amorphous Y-doped Al2O3 (21 cation % Y); r2SCAN+rVV10 (remark: a learned potential made the glass); density 3.635 g/cm³; Young's modulus 133.034 GPa; mean coordination of the cations 4.908; mean bond length 1.951 Å; formation energy -3.359 eV/atom